Computed values

* unsupported (111) nanosheet comprising 5 cationic layers of orthorhombic Pca21-HfO2, polar axis c, with 1 H2O taken up on each face and 1 × (H⁺ taken off on the positive face and H⁺ added on the negative face) per 45 Å² cell: r2SCAN+rVV10 (remark: not checked against measurements) avg. O bond length (O CN = 2, positive polar face) 2.02 Å, mean Bader charge of 2-coordinate oxygen at the positively polarised face -1.28 e, avg. O bond length (O CN = 3, positive polar face) 2.16 Å, mean Bader charge of 3-coordinate oxygen at the positively polarised face -1.32 e, avg. O bond length (O CN = 4, positive polar face) 2.18 Å, mean Bader charge of 4-coordinate oxygen at the positively polarised face -1.34 e
* a free-standing (011) film of 4 cation layers cut from monoclinic (P21/c) ZrO2, bare: r2SCAN+rVV10 (remark: not checked against measurements) average surface M–O_2c bond length 1.97 Å, average Bader charge of surface O_2c -1.21 e, average surface M–O_3c bond length 2.13 Å, average Bader charge of surface O_3c -1.33 e
* a free-standing (010) film of 6 cation layers cut from non-polar orthorhombic (Pbcn) Hf0.5Zr0.5O2, indexed on a 4.9 × 5.7 × 5.2 Å cell, Hf and Zr in alternate planes, with 1 H2O taken up on each face per 26 Å² cell: r2SCAN+rVV10 (remark: not checked against measurements; it may have no barrier to the lower form; sensitive to the arrangement of H; only metastable) mean d(M–O_2c) on the lower-E_vac face 1.96 Å, Bader charge averaged over O sites bound to 2 cations on the face of lower vacuum level -1.25 e, mean d(M–O_3c) on the lower-E_vac face 2.10 Å, Bader charge averaged over O sites bound to 3 cations on the face of lower vacuum level -1.34 e, average bond distance d_avg on the lower-vacuum-level face for OH coordinated by 1 cation 2.00 Å, average Bader charge of OH bonded to 1 cation on the surface with the lower vacuum level -0.66 e